Simulation summary

* orthorhombic TiYB₄ (Pmmm, orthorhombic), superlattice, 1/1 stacking: DFT-HSE06 (remark: doubtful: it includes the strain energy of another functional's geometry) formation energy -0.79 eV/atom
* tetragonal GaZnMg (I4mm, tetragonal): SCAN+rVV10 formation energy -0.05 eV/atom
* tetragonal Pt₄Nb (I4/m, tetragonal): DFT (LDA) formation energy -0.55 eV/atom
* cubic GaMo₆Sb (Pm-3, cubic): DFT-r2SCAN formation energy -0.05 eV/atom
* rhombohedral ZnAuNiY (R3m, rhombohedral): DFT-r2SCAN formation energy -0.51 eV/atom
* cubic PdIrSi (F-43m, cubic): SCAN formation energy -0.66 eV/atom
* hexagonal In₄ScLa (P6/mmm, hexagonal): DFT (LDA) formation energy -0.48 eV/atom
* tetragonal ZrHfGe₂O₈ (I-4, tetragonal): BEEF-vdW formation energy -2.60 eV/atom
* tetragonal AgCuMg₄ (P4/mmm, tetragonal): DFT (LDA) formation energy -0.12 eV/atom
* trigonal Mg₅SrAs₄ (P-3m1, trigonal): DFT-r2SCAN formation energy -0.96 eV/atom
* tetragonal Mg₄SrGe₃ (P4/mmm, tetragonal): DFT-PBEsol formation energy -0.41 eV/atom
* tetragonal GaPtCa₂N (P4/mmm, tetragonal): DFT-r2SCAN formation energy -0.60 eV/atom
* Hf8Rh2AgAu (I4/mmm): DFT (LDA) formation energy -0.47 eV/atom
* tetragonal In₃CuN₂S₂ (P-4m2, tetragonal): DFT-HSE06 formation energy -0.23 eV/atom
* tetragonal PbSnCd₂Sb₄ (I-4, tetragonal): DFT (LDA) formation energy 0.06 eV/atom
* cubic NbLi₃S₄ (P-43m, cubic): DFT-r2SCAN formation energy -1.32 eV/atom
* TiRh2Al3 (P4/mmm): r2SCAN+rVV10 formation energy -0.90 eV/atom
* rhombohedral NaHSe (R-3m, rhombohedral): PBEsol+D3 formation energy -0.69 eV/atom [expt.: NaHSe (II, R-3m): formation enthalpy -116.3 kJ/mol]
* trigonal Ti₃C₂ (P-3m1, trigonal): vdW-DF3-opt2 formation energy -0.83 eV/atom
* tetragonal Ag₃ZnCa₈ (P422, tetragonal): PET-OMat-S (machine-learned potential) formation energy -0.23 eV/atom
* orthorhombic ZnGe₃O₄ (Pmm2, orthorhombic): rVV10 formation energy -1.19 eV/atom
* TiPtS4 (P-3m1): r2SCAN+D3(BJ) formation energy -1.05 eV/atom
* monoclinic V₂MgS₄O₂ (Cm, monoclinic): DFT-PBEsol formation energy -1.25 eV/atom
* monoclinic HfBaAs₂O₈ (C2/m, monoclinic): DFT-HSE06 formation energy -2.36 eV/atom